First-principles data

the reaction CH3CCHC(CH2)O* + O* → CH3CCHC(CH)O* + OH* on Mo(321) was studied in optB88-vdW//rev-vdW-DF2 (remark: not checked against measurements), where its reaction energy for separately adsorbed reactants and products equals 0.47 eV.

Within rev-vdW-DF2, the reaction cyclo[C(CHC)CHCHCHCH]* → CHCHCHC(CH)CHC* on Rh(111) precovered with 3.0 I per nm² (1.01 nm² cell) (remark: not checked against measurements) is found to have a reaction energy for separately adsorbed reactants and products of 0.89 eV.